{"formula": "(0 0 1)-oriented bcc iron surface", "sg": "Im-3m, #229", "case": "5.6 Å thin film", "xc": "AM05", "remark": "doubtful: it includes the strain energy of another functional's geometry", "E_surf [J/m²]": 3.25, "measured": "Fe (Im-3m): mean surface energy 2.1 J/m² (generally measured just below the melting point)"}
{"formula": "(11-20)-oriented ZnSiCS surface", "sg": "R3m, #160", "case": "6.6 Å thin film", "xc": "PET-OMat-S (machine-learned potential)", "E_surf [J/m²]": 0.76}
{"formula": "(1 1 0)-oriented half-Heusler CoZrSb surface", "case": "8.6 Å thin film", "xc": "GGA-PBE", "E_surf [J/m²]": 1.69}
{"formula": "(0 0 1)-oriented scheelite-type sodium perrhenate surface", "case": "11.5 Å thin film", "xc": "r²SCAN+rVV10", "remark": "doubtful: it includes the strain energy of another functional's geometry", "E_surf [J/m²]": 0.37}
{"formula": "Ru", "sg": "Fm-3m", "case": "(111) surface, 6.5 Å film", "xc": "revPBE", "remark": "doubtful: it includes the strain energy of another functional's geometry", "E_surf [J/m²]": 2.07}
{"formula": "VWSi4", "sg": "Cmmm", "case": "(010) surface, 7.8 Å film", "xc": "GGA-PBE", "remark": "doubtful: it includes the strain energy of another functional's geometry", "E_surf [J/m²]": 2.30}
{"formula": "(11-20)-oriented VZrHfN3 surface", "sg": "P3m1, #156", "case": "6.3 Å thin film", "xc": "GGA-PBE", "remark": "doubtful", "E_surf [J/m²]": 2.32}
{"formula": "(0 0 1)-oriented monoclinic lanthanum tantalate surface", "case": "11.4 Å thin film", "xc": "PET-OMat-S (machine-learned potential)", "E_surf [J/m²]": 0.80}
{"formula": "(0 1 0)-oriented Co2FeMn surface", "sg": "Imm2, #44", "case": "4.0 Å thin film", "xc": "GGA-PBEsol", "E_surf [J/m²]": 2.54}
{"formula": "ilmenite-type ZnSnO3", "sg": "R-3", "case": "(0001) surface, 4.8 Å film", "xc": "DFT-LDA", "remark": "doubtful: it includes the strain energy of another functional's geometry", "E_surf [J/m²]": 0.51}
{"formula": "(10-10)-oriented MgLi5 surface", "sg": "P-62m, #189", "case": "18.3 Å thin film", "xc": "SevenNet-0 (machine-learned potential)", "E_surf [J/m²]": 0.37}
{"formula": "AuCuSn2", "sg": "P-3m1", "case": "(10-10) surface, 11.2 Å film", "xc": "GGA-PBEsol", "remark": "doubtful: it includes the strain energy of another functional's geometry", "E_surf [J/m²]": 0.90}
{"formula": "SnPbGe2", "sg": "R3m", "case": "(11-20) surface, 6.7 Å film", "xc": "PBE+D3(BJ)", "remark": "doubtful: it includes the strain energy of another functional's geometry", "E_surf [J/m²]": 0.66}
{"formula": "InGaAlP3", "sg": "Cm", "case": "(010) surface, 7.9 Å film", "xc": "r²SCAN", "E_surf [J/m²]": 0.86}
{"formula": "(0 1 0)-oriented monoclinic hafnium oxide surface", "case": "5.2 Å thin film", "xc": "GGA-PBE", "remark": "doubtful: it includes the strain energy of another functional's geometry", "E_surf [J/m²]": 2.50}
{"formula": "(0001)-oriented GaInO3 surface", "sg": "R-3, #148", "case": "4.8 Å thin film", "xc": "SevenNet-l3i5 (machine-learned potential)", "E_surf [J/m²]": 1.10}